Calculated properties

ZrAl in Cmcm, Al_Zr-V_Zr pair; r2SCAN (remark: this method missed its lab check on diffusion in compounds; its lowest form is Al vacancy plus 2 × Al on Zr's site; uses lower magnetic states in which it wasn't relaxed); migration barrier (along a) 1.81 eV; activation energy of diffusion, formation plus migration (along a, stoichiometric crystal at 300 °C) 5.82 eV; migration barrier counted from the lowest metastable state on its path (along a) 1.57 eV; saddle-point energy relative to the unreconstructed defect (along a) 1.71 eV; migration barrier (along c) 1.70 eV; activation energy of diffusion, formation plus migration (along c, stoichiometric crystal at 300 °C) 5.70 eV
gas-phase reaction ScCp2(OSiMe3) → ScCp2 + OSiMe3; a collision-limit estimate on CCSD(T)//PBE0-D3(BJ) (remark: not checked against measurements); log10 of an upper bound on the high-pressure rate constant in s⁻¹ (200 °C) -39.7; log10 of an upper bound on the high-pressure rate constant in s⁻¹ (300 °C) -29.3; log10 of an upper bound on the high-pressure rate constant in s⁻¹ (400 °C) -21.9
B-Ta2O5 in C2/c, Y on Ta's site; HSE06 (remark: a charge may not be stable); zero phonon line (electron capture at charge -1) 3.58 eV; relaxation energy (electron capture at charge -1) 1.65 eV; mean phonon energy (electron capture at charge -1) 52 meV; lower bound on the Huang Rhys factor (electron capture at charge -1) 31.9; classical barrier to nonradiative capture (electron capture at charge -1) 0.56 eV; emission peak if radiative (electron capture at charge -1) 1.93 eV
rutile SnO2 in P42/mnm, interstitial F; r2SCAN with HSE06 band edges (remark: a lower state may be missing; the guest may have taken a host atom's site; a further charge may be stable); highest stable charge 1 e
Heusler LuPd2Sn, r2SCAN structure; r2SCAN + spin-orbit coupling; ballistic conductance per area (across the (001) plane) 0.514 ×10¹⁵ S/m²; ballistic conductance per area (across the (110) plane) 0.544 ×10¹⁵ S/m²; ballistic conductance per area (across the (111) plane) 0.556 ×10¹⁵ S/m²
reaction of adsorbed H2 with adsorbed O to form adsorbed OH and adsorbed H on molybdenum (321); rev-vdW-DF2; H-H distance in the transition state (breaking bond) 1.08 Å; H-O distance in the transition state (forming bond) 1.27 Å; magnitude of the transition state's imaginary frequency (rigid slab) 1388 cm-1; net Bader charge on the adsorbate in the transition state -1.02 e; zero-point correction to the forward barrier -0.03 eV
amorphous mixed oxide of indium, gallium and zinc in the atomic proportions 5:1:6, H atom (neighbours Zn at 1.68 Å (which has 3 O), In at 1.96 Å (5 O); nearest O at 2.67 and 2.70 Å) at interstitial H (charge -1; as H on metal; nearest metals Zn at 1.7 Å, In at 2.0 Å, In at 2.8 Å, In at 3.0 Å and Zn at 3.1 Å); r2SCAN (remark: such values missed their lab check, which had only other elements; a learned potential made the glass; usually not the lowest form at this charge); quadrupole coupling C_Q of ²H 0.047 MHz; field-gradient asymmetry η 0.47
α-quartz SiO2 in P3221, C on O's site next to P on Si's site, charge +1, spin 1, about C1 symmetry; r2SCAN on HSE06 geometries (remark: such values missed their lab check; not corrected for spin contamination); zero-field splitting D (spin-spin part only) 25104 MHz; size of the zero-field splitting E (spin-spin part only) 300 MHz
amorphous mixed oxide of indium, gallium and zinc in the atomic proportions 3:1:2, Ga atom (neighbours O at 1.83, 1.84, 1.88 and 1.96 Å; nearest metal Zn at 2.91 Å; 2.88 Å from the defect) at interstitial H (charge +1; as a hydroxyl; nearest metals In at 2.6 Å, In at 2.7 Å, Ga at 2.9 Å, In at 3.0 Å and Ga at 3.1 Å); LAK on r2SCAN geometries (remark: such values missed their lab check; a learned potential made the glass; the sign means little, as η is near 1); quadrupole coupling C_Q of ⁷¹Ga -24.2 MHz; field-gradient asymmetry η 0.97
*CHCHCHCHCCHC + *O → *CCHCHCHCCHC + *OH on Ru(10-11); harmonic transition-state theory on rev-vdW-DF2 (remark: this method missed its lab check on barriers); log10 of the forward rate constant in s⁻¹ (200 °C, per site at unit coverages) 0.1; log10 of the forward rate constant in s⁻¹ (300 °C, per site at unit coverages) 2.4; log10 of the forward rate constant in s⁻¹ (400 °C, per site at unit coverages) 4.0; log10 of the backward rate constant in s⁻¹ (300 °C, per site at unit coverages) 1.4
theta-aluminum(III) oxide, H_i–H_i center, in its lowest form at each charge; HSE06 (remark: the pair may not be bound; not checked against measurements); relaxation volume (charge +2, Fermi level at the valence band top) 5.6 Å³; relaxation volume (charge +2, Fermi level at the conduction band bottom) 20.1 Å³; slope of the formation energy with tensile biaxial strain in the (001) plane (charge +2, Fermi level at the valence band top) -142 meV/%; slope of the formation energy with tensile strain under uniaxial stress along [100] (charge +2, Fermi level at the valence band top) -61 meV/%
amorphous ternary oxide containing indium and gallium in a mole ratio of 1 to 5, O atom (bonded to 3 Ga; 2.85 Å from the defect) at an O vacancy holding one H (charge +1; as H on metal; the missing O was bonded to 3 Ga; nearest metals Ga at 1.9 Å, Ga at 2.1 Å, Ga at 2.3 Å, In at 3.0 Å and Ga at 3.4 Å); r2SCAN (remark: such values missed their lab check; a learned potential made the glass); quadrupole coupling C_Q of ¹⁷O 4.77 MHz; field-gradient asymmetry η 0.55
gas-phase reaction SiCl3(NEt2) → SiCl3 + NEt2; PBE0-D3(BJ); Si-N distance to the leaving ligand in the reactant 1.681 Å; total Wiberg-Mayer bond order to the leaving ligand 0.90; relaxed force constant of the bond that breaks 488 N/m; Bader charge on the leaving ligand in the reactant -0.73 e; electronic dissociation energy to unrelaxed fragments 417 kJ/mol
one Ge interstitial in FSG (SiOF) with 7% F, charge 0, mean over cells' lowest sites; HSE06 on r2SCAN geometries (remark: not checked against measurements; the glass is a bond-switching model); solution energy (against a free Ge atom) -0.60 eV
amorphous mixed oxide of indium, gallium and zinc in the atomic proportions 3:1:1, O atom (neighbours Ga at 1.92 Å (which has 4 O), Ga at 1.97 Å (5 O), In at 2.20 Å (6 O), In at 2.26 Å (5 O); 2.93 Å from the defect) at interstitial H (charge -1; as H on metal; nearest metals In at 1.9 Å, In at 1.9 Å, Ga at 2.7 Å, Zn at 3.0 Å and Zn at 3.0 Å); r2SCAN (remark: not checked against measurements; a learned potential made the glass; usually not the lowest form at this charge; includes a lasting rearrangement of the glass; without the cell's charged background, about 0.2 eV higher per unit of positive charge; with the core hole its sign may differ); initial-state O 1s binding-energy shift (relative to its element's mean in the defect-free film) 0.65 eV; initial-state O 1s binding-energy shift (relative to the same atom without the defect) 0.44 eV
reaction cyclo[CH(SiI)CHCHCHCH]* → cyclo[CH(Si)CHCHCHCH]* + I* on Si-terminated hexagonal MoSi2(10-11); harmonic transition-state theory on r2SCAN+rVV10//rev-vdW-DF2 (remark: the same calculation in rev-vdW-DF2 missed its lab check on barriers; the surface itself rearranges); log10 of the backward rate constant in s⁻¹ (300 °C, per site at unit coverages) 1.6
gaseous Ru(CO)2(PH3), name: dicarbonyl(phosphine)ruthenium; PBE0-D3(BJ)//ωB97X-D3(BJ); electronic energy of the triplet relative to the singlet 0.31 eV
bare NiAl(110) surface, reaction MoO2Cl2 → MoOCl2* + O*, 0.92 nm² cell; RPBE//r2SCAN+rVV10 (remark: r2SCAN+rVV10 missed its lab check on barriers; other bonds change too); transition-state energy (relative to the separated reactants) -0.12 eV
near-interface O vacancy in HfO2/Si(001), 0.3 Å into the amorphous HfO2 from interface 1, the upper (001) face of Si against HfO2, total charge 0, reaction: among the atoms of the O vacancy + H2, a step that breaks Si-H, Si-H and O-Hf and forms Si-H and Si-H; HSE06 (remark: one path at one site in one model; a more direct path may be much lower; not checked against measurements); energy of the transition state relative to the neutral site alone and H2 in the gas 1.40 eV
bare AlN(10-10) surface, Cl atom (in ClMoO2; bonded to Mo) of the adsorbed product of the step MoO2Cl2 → MoO2Cl* + Cl*, coverage 1.08 per nm²; PBEsol ΔSCF on r2SCAN+rVV10 geometries (remark: not checked against measurements; the product may have lower forms); core-level Cl 2p3/2 binding-energy shift (relative to Cl bonded to Mo in gaseous MoO2Cl2) -2.87 eV
gas-phase oxidative addition Ir(EtCp) + CH4 → IrH(EtCp)(CH3); ωB97M-V on a saddle from the learned potential OrbMol-v2 (remark: not checked against measurements; DFT didn't confirm this saddle; strong spin-orbit coupling is left out); transition-state electronic energy relative to the separated reactants (triplet path, step 1 of 2) -5.1 kJ/mol
amorphous Ga-Zn oxide (Ga:Zn = 2:1), Ga atom (bonded to 4 O; 3.69 Å from the defect) at an O vacancy holding one H (charge +1; as H on metal; the missing O was bonded to 3 Ga; nearest metals Ga at 1.8 Å, Ga at 2.0 Å, Ga at 2.3 Å, Zn at 3.2 Å and Ga at 3.3 Å); r2SCAN (remark: not checked against measurements; a learned potential made the glass; without the cell's charged background, about 0.2 eV higher per unit of positive charge; with the core hole its sign may differ); initial-state Ga 1s binding-energy shift (relative to its element's mean in the defect-free film) -0.15 eV; initial-state Ga 1s binding-energy shift (relative to the same atom without the defect) 0.04 eV
Si(100)-(2×1), with one H on each dimer atom, reaction Si-H* + RuCpEt(CO)2 → Si-Ru(C5H5)(CO)2* + C2H6 (RuCpEt(CO)2 = dicarbonyl(cyclopentadienyl)(ethyl)ruthenium), 1.18 nm² cell, gas at 10 Pa; transition-state theory on HSE06-D3(BJ)//r2SCAN+rVV10 (remark: r2SCAN+rVV10 missed its lab check on sticking probabilities; a lower path may exist; with estimated vibrations); log10 of the net rate per site in s⁻¹, ignoring competing reactions (150 °C) -16.9; log10 of the net rate per site in s⁻¹, ignoring competing reactions (250 °C) -13.7; log10 of the net rate per site in s⁻¹, ignoring competing reactions (350 °C) -11.5; log10 of the net rate per site in s⁻¹, ignoring competing reactions (450 °C) -9.9
dinickel silicide in Pnma, free-standing [010] NW (diameter 0.57 nm), 9 atoms per repeat, as Ni6Si3; r2SCAN (remark: this method missed its lab check on elements' work functions); work function 4.55 eV